Computed values

According to r2SCAN+rVV10, Cs2SrMgBr6 (space group P-3m1) has a calculated band-gap energy of 4.67 eV.